Computed values

- bare AlN(10-10), surface Al atom (bonded to 3 N, and to S of the adsorbate; 0.1 Å above the adsorbate-free surface's top heavy atom) beside reacted H2S (split into SH (on Al) and H (on N)), coverage 1.08 per nm²: PBEsol ΔSCF on r²SCAN+rVV10 geometries (remark: its lab check passed, but had no case like this; other products may be lower) core-level Al 2p3/2 binding-energy shift (relative to the substrate's own line) 0.49 eV
- BuNH2 adsorbed on W(110), with half a layer of O in threefold hollows (2×1), coverage 0.88 per nm², intact: r²SCAN+rVV10 shortest bond from adsorbate N to surface W 2.32 Å, largest change in C-N bond length on adsorption 0.033 Å, largest change in C-C bond length on adsorption -0.016 Å
- aqueous conversion of [Zn(C4H4O6)(H2O)5] (octahedral, singlet, ligand bound by 1 carboxyl O, protonated at alcohol O ×2) to [Zn(C4H4O6)(H2O)4] (octahedral, singlet, ligand bound by 2 carboxyl O, protonated at alcohol O ×2), balanced by liquid water; ligand, in any protonation state: L-tartrate: LC-ωPBE-D3(BJ)/SMD//B3LYP-D4 with no outer waters (remark: not checked against measurements) standard Gibbs energy change at 25 °C 0.3 kJ/mol
- 4 ML MoS<sub>2</sub> with layer sequence (AbA)(BcB)(AbA)(BaB), site letters run upward through the stack, cations lowercase and anions uppercase: optB86b-vdW (remark: not checked against measurements) lattice constant (fixed at the lone layer's) 3.161 Å, interlayer binding energy (per interface) 25.26 meV/Å², electrostatic potential step (vacuum above minus below) 0.0 mV, out-of-plane 2D polarization (positive upward) 0.000 pC/m
- Br on S's site in free-standing monolayer GaS: r²SCAN+rVV10 (remark: not checked against measurements) formation energy when neutral (from solid Br and α-S) 1.82 eV
- gaseous Mo(CO)3(PH3), name: tricarbonyl(phosphine)molybdenum: ωB97M-V without VV10//ωB97X-D3(BJ) (remark: not checked against measurements) mean static electronic polarizability 17.9 Å³
- wurtzite Al<sub>0.75</sub>Sc<sub>0.25</sub>N alloyed with Be at 4.17% of the metal sites and O at 4.17% of the non-metal sites, 0 GPa, one Al<sub>34</sub>Sc<sub>12</sub>Be<sub>2</sub>N<sub>46</sub>O<sub>2</sub> quasirandom supercell, spatially uniform +P to −P switching through P6_3/mmc: r²SCAN+rVV10 (remark: this method missed its lab check; real films switch at far lower fields) intrinsic coercive field from the path's steepest slope (forward) 16.9 MV/cm, intrinsic coercive field from the path's steepest slope (backward) 16.6 MV/cm
- Si(100)-(2×1):H with one H per dimer atom, reaction Si-H* + BuSH → Si-SBu* + H2 (BuSH = butanethiol), supercell area of 1.18 nm²: ωB97M-V//r²SCAN+rVV10 (remark: not checked against measurements) reaction energy (from the separated reactants to the adsorbed products) -0.78 eV, reaction energy (from the separated reactants to the separated products) -0.75 eV
- O interstitial in amorphous InGaZnO<sub>4</sub> (cooling rate 3 K/ps), at a site where it rests at charge 0 as a peroxide ion, with O bonded to Ga at 1.89 Å, Zn at 2.01 Å, Ga at 2.27 Å, and O bonded to Ga at 1.96 Å, Zn at 2.26 Å: DD-PBE0 (remark: a learned potential made the glass; not checked against measurements, and a related check on crystals missed; a single hole may be bound too weakly; one site in one model) transition level below conduction band (0/-1) 1.45 eV, transition level below conduction band (-1/-2) 1.35 eV, transition level above valence band (0/-1) 2.07 eV, transition level above valence band (-1/-2) 2.18 eV
- orthorhombic magnesium nickel germanide MgNiGe (Pnma, No. 62): RPBE + Boltzmann transport (remark: the same calculation in r2SCAN missed its lab check) electron mean free path at 295 K, as ρλ over the phonon-limited resistivity (along a) 6.42 nm, electron mean free path at 295 K, as ρλ over the phonon-limited resistivity (along b) 7.36 nm, electron mean free path at 295 K, as ρλ over the phonon-limited resistivity (along c) 8.13 nm, current-weighted electron mean free path at 295 K (along a) 7.71 nm, current-weighted electron mean free path at 295 K (along b) 8.60 nm, current-weighted electron mean free path at 295 K (along c) 9.87 nm
- aqueous oxidation of the Si-Si bond of Si(OH)-Si across the dimer of a nine-atom cage cut from Si(100) and capped with H (a cluster model of silicon) by peracetic acid, 3 extra explicit H2O, [etchant] = 1 M, multistep oxidation pathway: ωB97M-V/SMD//B3LYP-D4 (remark: this method missed its lab check) gas-phase electronic part of the Gibbs energy barrier at 25 °C 10.2 kJ/mol, continuum solvation part of the Gibbs energy barrier at 25 °C 3.4 kJ/mol, zero-point part of the Gibbs energy barrier at 25 °C 3.8 kJ/mol, thermal enthalpy part of the Gibbs energy barrier at 25 °C -2.1 kJ/mol, entropic (-TΔS) part of the Gibbs energy barrier at 25 °C 62.3 kJ/mol
- atomic H coadsorbed with 13.8 preadsorbed CH per nm² on Ru(0001), A = 1.02 nm²: RPBE//rev-vdW-DF2 (remark: the same calculation in rev-vdW-DF2 missed its lab check on clean surfaces) formation energy (against H2(g)) 0.11 eV, change in adsorption energy from the clean surface (positive if weaker) 0.58 eV